Simulation summary

## first transition state in the aqueous cleavage of the Si-O bond of Si(CH3)2(CH2OC(O)(C(CH3)(=CH2)))-OCH2CH3 by OH⁻, 3 further explicit waters, etchant at 1 mol/L, associative path; at this point: Si-O forms and H transfer
ωB97M-V/SMD//B3LYP-D4 results
Si–O(leaving group) Wiberg bond index: 0.60
IAO partial charge of the central Si: 1.50 e
IAO charge on the leaving O: -0.73 e
Wiberg bond order of the Si–O bond being formed: 0.20

## bixbyite In2O3 (Ia-3), N on O's site next to a vacancy of In, charge +2, on the In site with 6 O at 2.13 to 2.23 Å
r2SCAN meta-GGA results
remark: such values missed their lab check
initial-state O 1s core-level binding energy shift relative to the pristine crystal for an atom 3.4 Å from the defect center: 1.20 eV
initial-state O 1s core-level binding energy shift relative to the pristine crystal for an atom 3.6 Å from the defect center: 0.95 eV
initial-state O 1s core-level binding energy shift relative to the pristine crystal for an atom 3.9 Å from the defect center: 0.84 eV
initial-state O 1s core-level binding energy shift relative to the pristine crystal for an atom 4.6 Å from the defect center: 0.69 eV

## Cl–Si(100)(2×1) with one Si–Cl bond per dimer atom, F atom (bonded to Si of the surface; F-surface Si 1.64 Å) of reacted F2 (split into 2 × F (on Si)), θ = 0.85 nm⁻²
r2SCAN ΔSCF on r2SCAN+rVV10 geometries results
remark: other products may be lower
F 1s XPS binding energy referred to the vacuum level of the surface before adsorption and calibrated to a single measured peak: 691.81 eV

## gaseous PCl2Br, name: bromodichlorophosphine
ωB97M-V//ωB97X-D3(BJ) results
vertical IP: 10.20 eV

## single F-for-O substitution in an amorphous oxide with cation composition In:Ga:Zn = 1:2:1, O site originally coordinated by two Ga (1.84, 1.93 Å), one In (2.10 Å) and one Zn (2.30 Å)
r2SCAN meta-GGA results
remark: a learned potential made the glass; not checked against measurements; one site in one model
O-vacancy filling reaction energy vs. ½F2 (q_empty = 0, q_filled = +1, EF at CBM, favorable below zero): -4.09 eV
O-vacancy filling reaction energy vs. ½F2 (q_empty = +2, q_filled = +1, EF at CBM, favorable below zero): -4.32 eV

## rutile SnO2 (P42/mnm), interstitial As, in the lowest form on its migration path
DFT (PBEsol) results
remark: depends on the cell's size; a rival form or path lies close; not checked against measurements
trace of the relaxation volume tensor for q = +3, EF at the VBM: 16.9 Å3
ΔV_rel (q = +3, EF = EC): 42.7 Å3

## β-gallium oxide (C2/m, no. 12), calcium incorporated on the gallium sublattice (Ca(Ga)), most stable configuration of each charge state
HSE06 hybrid DFT results
remark: the supercell may bias an open shell's anisotropy; it may have changed its form; not checked against measurements
ε(+1/0) − E_VBM at -2% biaxial (001) strain: 0.370 eV

## gaseous tBuSH, name: tert-butanethiol
ωB97M-V//ωB97X-D3(BJ) results
contribution of sulfur 3p atomic orbitals to the molecular orbital that loses an electron on vertical ionization: 92 %
contribution of carbon 2p atomic orbitals to the molecular orbital that loses an electron on vertical ionization: 5 %
root-mean-square (RMS) radius of the orbital from which the electron is removed in vertical ionization: 1.5 Å

## amorphous InGaZnO_x (In/Ga/Zn molar ratio 3/1/2), H atom (neighbours In at 1.85 Å (which has 4 O), In at 2.04 Å (5 O); nearest O at 2.71 and 2.75 Å) at an O vacancy holding two H (charge 0; as two H on metals; the missing O was bonded to 2 In, 1 Ga and 1 Zn; nearest metals In at 2.1 Å, In at 2.1 Å, Ga at 2.3 Å, Zn at 2.8 Å and Ga at 3.3 Å)
LAK on r2SCAN geometries results
remark: such values missed their lab check, which had only other elements; a learned potential made the glass; includes a lasting rearrangement of the glass
²H NMR quadrupolar coupling parameter C_Q: 0.059 MHz
quadrupole asymmetry parameter η: 0.19

## SiO2 over Si3N4, Si atom (bonded to 1 O at 1.57 Å and 3 N at 1.67 to 1.89 Å; 2.5 Å from the defect's centre; 0.4 Å into the amorphous Si3N4 from the interface) at an O vacancy (charge +2; 1.4 Å into the amorphous SiO2 from the interface) in a stack
PBEsol ΔSCF on HSE06 geometries results
remark: atoms' shifts narrowly missed their lab check; one small model of the interface; the frozen core made Si's shifts 12% too large in test molecules
defect-induced shift in the Si 2p binding energy of the same atom: 1.21 eV
initial-state term of ΔEB(Si 2p) relative to the same atom in the defect-free model: 1.37 eV
final-state contribution to the Si 2p core-level shift relative to the same atom without the defect: -0.16 eV

## β-Si3N4(0001) with 6.0 NH2 and 6.0 NH per nm², band of the scissor of NH2 bonded to Si (one mode per cell) at the reacting site before the step N-MoCl4* + NH3 → N-MoCl3(NH2)* + HCl (earlier: MoCl5 binds at N-H and loses Cl as HCl; one surface proton had also moved), 1.5 nm² cell
rev-vdW-DF2 results
remark: such values missed their lab check in r2SCAN+rVV10
harmonic frequency ω: 1490 1/cm

## gas-phase reaction SiH3(NHMe) → SiH3 + NHMe
a collision-limit estimate on ωB97M-V//PBE0-D3(BJ) results
remark: not checked against measurements
log10 of the upper limit to the high-pressure-limit rate constant (s⁻¹) at 200 °C: -26.2
log10 of the upper limit to the high-pressure-limit rate constant (s⁻¹) at 300 °C: -18.5
log10 of the upper limit to the high-pressure-limit rate constant (s⁻¹) at 400 °C: -13.1